DFT results

monoclinic HfO2 (P2_1/c, No. 14), F-Ca pair (F_O–Ca_Hf) / HSE06 / total spin moment for q = -1: 0 μ_B